[PBEsol] Tl₂Se₅, thin film exposing the (010) face, approximately 12 Å thick, with Te on the outermost Se sites: valence band maximum below the vacuum level = 4.5 eV
[HSE06] BaScAuSe₃ (P2₁/m), (010) facet, 10.2 Å thin film: valence band maximum below the vacuum level = 5.4 eV
[HISS] Mg₂CdZn₂Se₅ (Imm2), (100) facet, 8.2 Å thin film: valence band maximum below the vacuum level = 6.9 eV
[PBEsol+D3(BJ)] Bi₂Sb₄Se₄Te₅ (Cm), ultrathin sheet, 1 monolayer (remark: doubtful): valence band maximum below the vacuum level = 4.9 eV
[HSE06] MgRuO₄, thin film exposing the (001) face, thickness ≈ 8 Å, indexed as {101} in the underlying tetragonal cell: valence band maximum below the vacuum level = 6.4 eV
[r2SCAN] Te (P2₁2₁2₁), (010) facet, 8.5 Å thin film: valence band maximum below the vacuum level = 4.9 eV [measured: Te (P3121): ionisation energy 4.9 eV (photoemission threshold)]
[HISS+SOC] TiSnPtSe6 (P312), sheet, 2 layers: valence band maximum below the vacuum level = 6.2 eV
[HISS] Ba₂In₂O₅ (C2/m), (001) facet, 17.8 Å thin film: valence band maximum below the vacuum level = 6.3 eV